Calculated properties

Task: estimate the RPBE//r²SCAN+rVV10 result for the etch step (*Ge)2(*GeH)Ge• + C2F6(g) → (*Ge)2(*GeH)GeF + CF3(CF2)(g) (the dangling bond taking F from C2F6) on Ge(100)-(2×1), with one H on each dimer atom (1.28 nm² cell) (remark: r2SCAN+rVV10 missed its lab check on barriers; semilocal DFT tends to lower or remove radicals' barriers).
Answer: forward barrier from the adsorbed state 1.06 eV, ΔE‡ measured from the separated reactants 1.24 eV, transition-state energy relative to the adsorbed products 0.66 eV and maximum energy increase from any state to any later state along the reaction path, counting desorption 1.24 eV

Task: estimate the HSE06-D3(BJ)//r²SCAN+rVV10 result for the reaction O-H* + O-Mg(EtCp)* → (O)2Mg* + EtCpH (later ligand exchange; following O-H* + Mg(EtCp)2 → O-Mg(EtCp)* + EtCpH; the grafted Mg is bonded to one O and one OH of the surface) on amorphous SiO2 with 4.1 OH per nm² (1.45 nm² cell) (remark: r2SCAN+rVV10 missed its lab check on barriers; one patch of a glass that a learned potential made).
Answer: forward barrier, largest rise from a minimum to a saddle point 0.69 eV, transition-state energy relative to the adsorbed products 0.54 eV and overall barrier height including desorption, max(E$_j$ − E$_i$) over all states i and later states j 2.24 eV

Q: What does RPBE//r²SCAN+rVV10 give for the etch step *PH + HF(g) → F (on 1 Ga) + *PH-H (HF splitting its H-F bond; once the site has reacted with 1 HF) on bare (110) facet of GaP (1.25 nm² cell) (remark: not checked against measurements; a higher saddle may lie on the way)?
A: The activation energy E$_a$, referenced to the adsorbed state is 1.16 eV, the energy of the TS referenced to the separated reactants is 0.65 eV and the reverse activation energy is 0.25 eV.

Task: estimate the HSE06-D3(BJ)//r²SCAN+rVV10 result for the ligand transfer F* + Zn(CH3)2 → CH3* + ZnF(CH3), which hands CH3 to a top Al atom (originally bonded to 2 O and 2 F) on a-Al$_2$O$_3$ surface, F surface density 7.2 nm⁻² (1.11 nm² cell) (remark: r2SCAN+rVV10 missed its lab check on barriers; one patch of a glass that a learned potential made; the surface is metastable, as it has a lower form).
Answer: activation energy E$_a$, referenced to the adsorbed state 0.51 eV, energy of the TS referenced to the separated reactants -0.12 eV and E$_{TS}$ − E$_{products}$(ads) 0.94 eV

Q: What does rev-vdW-DF2//r²SCAN+rVV10 give for the ligand transfer F* + SiCl(CH3)3 → Cl* + SiF(CH3)3, which hands Cl to a top Hf atom (originally bonded to 5 F and 1 O) on a-HfO$_2$ surface, F surface density 6.7 nm⁻² (1.19 nm² cell) (remark: r2SCAN+rVV10 missed its lab check on barriers; one patch of a glass that a learned potential made; the barrier may be largely the molecule's release from another site; the surface is metastable, as it has a lower form)?
A: The activation energy E$_a$, referenced to the adsorbed state is 0.98 eV, the energy of the TS referenced to the separated reactants is 0.25 eV and the E$_{TS}$ − E$_{products}$(ads) is 0.86 eV.

Task: estimate the HSE06-D3(BJ)//r²SCAN+rVV10 result for the etch step Br2(g) → Br (on 1 Ge) + Br (on 1 O) (Br2 breaking its Br-Br bond) on adsorbate-free rutile GeO$_2$(110) (1.07 nm² cell) (remark: not checked against measurements; may be too low, as electrons may enter the slab's coarsely sampled conduction band; sensitive to the slab's thickness).
Answer: forward barrier from the adsorbed state 1.24 eV, ΔE‡ measured from the separated reactants 0.50 eV, reverse activation energy 1.01 eV and effective activation energy E$_a$,eff (greatest rise from any state to any later state) 1.24 eV

Q: What does RPBE//r²SCAN+rVV10 give for the reaction H2(g) + Cl* → H* + HCl(g) (exchange with a surface group; the molecule's H atom bonds to the surface group's Cl atom, and the rest of the molecule stays on the surface) at a surface Ga atom on GaAs(001)-c(4×4)α, otherwise clean (a neighbouring As bears H, the dimer is the middle one of its block, 1.28 nm² cell) (remark: not checked against measurements)?
A: The E$_a$ (relative to the adsorbed state) is 1.58 eV, the apparent barrier referenced to separated reactants is 1.61 eV, the barrier for the back reaction of the adsorbed products is 0.59 eV and the energetic span δE, max(E$_j$ − E$_i$) with state j after state i, desorption included is 1.61 eV.

Q: What does r²SCAN+rVV10 give for the reaction Si-H + H2S → Si-SH + H2 of one molecule with one Si-H bond in hydrogenated amorphous silicon, with 10% H (modelled as H12Si108) (at one 1.5 Å bond picked as typical, with the attacked Si bonded to 1 H and 3 Si, and the leaving H to 1 Si) (remark: barely checked against measurements; a learned potential made the glass; other bonds change too; probably about 0.2 eV too low, to judge by coupled cluster on molecules; includes the molecule's move from another atom, where it may react more easily)?
A: The E$_{TS}$ − E(lowest state of the molecule beside the bond) is 2.23 eV.

Task: estimate the HSE06-D3(BJ)//r²SCAN+rVV10 result for the reaction BH2* + H* → BH* + H2(g) (elimination from an adsorbed fragment; the group's H leaves with the other site's H) at two neighbouring atoms of a step's edge (Si-BH2 and Si-H) on otherwise H-covered Si(001)-2×1 with unrebonded SB steps (4.73 nm² cell) (remark: not checked against measurements; a spin crossing wasn't calculated).
Answer: activation energy 2.61 eV

Task: estimate the RPBE//r²SCAN+rVV10 result for the etch step (*N)2SiF2 + CHF3(g) → (*N)SiF3 + *N(CHF2) (CHF3 breaking the Si-N back bond; once the site has reacted with 1 HF; the site also has a dative bond to *NH2) on (0001)-oriented β-Si$_3$N$_4$ covered by NH$_2$ and NH species at respective areal densities of 6.0 and 6.0 per nm² (1.50 nm² cell) (remark: r2SCAN+rVV10 missed its lab check on barriers).
Answer: forward barrier from the adsorbed state 3.57 eV, ΔE‡ measured from the separated reactants 3.53 eV and reverse activation energy 1.88 eV

Q: What does r²SCAN+rVV10 give for the reaction ZnEt2 → ZnEt* + Et* (dissociative adsorption) on W(110), with half a layer of O in threefold hollows (2×1) (1.13 nm² cell) (remark: this method missed its lab check on barriers; no saddle was found; the barrier from the intact adsorbed state is unknown)?
A: The activation energy from the start of the reaction path is 0.00 eV.

Task: estimate the RPBE//r²SCAN+rVV10 result for the reaction Bi (second layer) + Si (top layer) → Bi (top layer) + Si (second layer) (direct exchange between the top two layers; the two bonded atoms swap places directly, with no adatom or vacancy to help) on clean Si(001)-2×1, strained by +1.5% in its plane (2.44 nm² cell) (remark: not checked against measurements; a bare dimer is flat rather than buckled in some state; on this stretched face a flat dimer may be lower).
Answer: reaction barrier starting from an intermediate, E$_{act}$ 0.74 eV and reverse activation energy 1.79 eV